{"compound": "Se vacancy with added 2 H near the interface of amorphous Al2O3 on monolayer WSe2", "system": "1.6 Å from interface 1, on the WSe₂ monolayer side", "method": "HSE06+D3(BJ)", "remark": "one site in one model; shallow levels aren't counted; includes a wider rearrangement of the stack", "stable charge with the Fermi level at the VBM of monolayer WSe2 [e]": 2, "stable charge with the Fermi level at the CBM of monolayer WSe2 [e]": -2}
{"compound": "W vacancy near the h-BN/monolayer WSe₂ interface", "system": "z = 3.2 Å into the ML WSe₂ from interface 2, site with 6 Se nearest neighbours", "method": "TASK", "remark": "one site in one model; shallow levels aren't counted; includes a wider rearrangement of the stack; the carrier is trapped on other atoms nearby", "stable charge with the Fermi level at the VBM of monolayer WSe2 [e]": 0.00, "stable charge with the Fermi level at the CBM of monolayer WSe2 [e]": -2}
{"compound": "near-interfacial H_i defect in the a-HfO₂/single-layer WSe₂ heterostructure", "system": "d = 4.0 Å from interface 1 into a-HfO₂, bonding: 1 O (q = +1), 2 Hf (q = -1)", "method": "HSE06+D3(BJ)", "remark": "one site in one model; shallow levels aren't counted", "stable charge with the Fermi level at the VBM of monolayer WSe2 [e]": 1, "stable charge with the Fermi level at the CBM of monolayer WSe2 [e]": -1}